DFT results

Crystal; System; Method; Remark; IR intensity per cell with the field normal to the surface [km/mol]
otherwise H-covered Si(001)-2×1; band of the Ge-H stretch of GeH bonded to Ge and Si (one mode per cell) at the reacting site after the step GeH3* → GeH* + H2(g) (at the two atoms of one dimer (Ge-GeH3 and Ge-H)), 2.4 nm² cell; GGA-PBEsol; "not checked against measurements; the product may have lower forms"; 11
(101)-oriented alpha-cristobalite SiO2 with 4.9 Q3 Si-OH surface sites per nm²; "band of the torsion of OH bonded to Si (mixed with the bend of OH bonded to Hf; 2 modes per cell) at the reacting site after the step Hf-O-H* + SiCl4 → Hf-O-SiCl3* + HCl (earlier: HfCl4 binds at O-H and loses Cl as HCl, then H2O replaces the grafted group's Cl with OH, releasing HCl (three times)), 1.6 nm² cell"; r2SCAN+rVV10; "not checked against measurements; the product may have lower forms"; 13